Calculations on an orthorhombic TiSnS4(1 1 0) slab (Imma, #74) (12.5 Å slab) with r²SCAN yield an electron affinity of 5.55 eV.